Simulation summary

hybrid DFT (HSE06) run on RbTlSe2 [#122] finished: calculated minimum vertical gap between the valence and conduction bands = 1.21 eV